{"compound": "Zr3Ta4C7", "space_group": "C2/m", "method": "HSE12", "density of states within about 0.4 eV of the Fermi level [states/eV per atom]": 0.196}
{"compound": "CoV10", "space_group": "C2/m, no. 12", "method": "DFT-HSE06", "density of states within about 0.4 eV of the Fermi level [states/eV per atom]": 0.887}
{"compound": "Hf5S8", "space_group": "R-3m", "system": "Se substituting for S (3-fold site), 1 in 16", "method": "vdW-DF-C09", "density of states within about 0.4 eV of the Fermi level [states/eV per atom]": 0.322}
{"compound": "PtPd2Ni5Si4", "space_group": "Pm", "system": "As substituting for Si (next to 5 Ni, 2 Pd and 2 Pt), 1 in 8", "method": "DFT-PBEsol", "density of states within about 0.4 eV of the Fermi level [states/eV per atom]": 0.266}
{"compound": "L12 Co3Ti", "system": "Bi_Ti, 1 in 8", "method": "DFT-r2SCAN", "remark": "doubtful", "density of states within about 0.4 eV of the Fermi level [states/eV per atom]": 0.831, "spin polarisation near the Fermi level [%]": -72.80, "net spin moment of the cell [μB]": 24.38, "largest spin moment on one atom [μB]": 1.383}
{"compound": "ScNbPd6", "space_group": "P4/mmm", "system": "neutral Nb vacancy, 32-atom cell", "method": "DFT-r2SCAN", "density of states within about 0.4 eV of the Fermi level [states/eV per atom]": 0.494}
{"compound": "Ga2RuHf6", "space_group": "P-62m, no. 189", "system": "Cd_Ga, 1 in 6", "method": "DFT-HSE06", "density of states within about 0.4 eV of the Fermi level [states/eV per atom]": 0.783}
{"compound": "Bi3GaAg3S8", "space_group": "R-3m, no. 166", "system": "neutral Ga_i, 30-atom cell", "method": "v2-sregTM", "density of states within about 0.4 eV of the Fermi level [states/eV per atom]": 0.092}
{"compound": "niobium subcarbide", "space_group": "P-3m1, no. 164", "system": "Ge_C, 1 in 9", "method": "DFT-PBEsol", "density of states within about 0.4 eV of the Fermi level [states/eV per atom]": 0.551}
{"compound": "Sn3MoS4Te4", "space_group": "Cm, no. 8", "system": "neutral Mo_Sn (3-fold site), 24-atom cell", "method": "DFT-HSE06", "density of states within about 0.4 eV of the Fermi level [states/eV per atom]": 0.377}
{"compound": "Nb2Zr4HfN7", "space_group": "Cm, no. 8", "method": "DFT-r2SCAN", "density of states within about 0.4 eV of the Fermi level [states/eV per atom]": 0.338}
{"compound": "ZnNi8Si2", "space_group": "Immm, no. 71", "method": "r2SCAN+rVV10", "density of states within about 0.4 eV of the Fermi level [states/eV per atom]": 0.770}
{"compound": "SnCu2MgTe4", "space_group": "P-42m, no. 111", "system": "neutral Te_Sn, 32-atom cell", "method": "DFT-PBEsol", "density of states within about 0.4 eV of the Fermi level [states/eV per atom]": 0.233}
{"compound": "Ni3Fe2Mn2", "space_group": "R3m, no. 160", "system": "Re_Mn (next to 6 Mn and 6 Ni), 12.5% Re", "method": "optPBE-vdW", "remark": "doubtful", "density of states within about 0.4 eV of the Fermi level [states/eV per atom]": 1.492, "spin polarisation near the Fermi level [%]": -13.60, "net spin moment of the cell [μB]": 38.82, "largest spin moment on one atom [μB]": 2.575}
{"compound": "IrRuCaSi2", "space_group": "I-4m2, no. 119", "system": "neutral V_Ir, 25-atom cell", "method": "DFT-HSE06", "density of states within about 0.4 eV of the Fermi level [states/eV per atom]": 0.393}
{"compound": "TiHfSb", "space_group": "P4/nmm, no. 129", "system": "neutral V_Ti, 24-atom cell", "method": "DFT (LDA)", "density of states within about 0.4 eV of the Fermi level [states/eV per atom]": 0.731}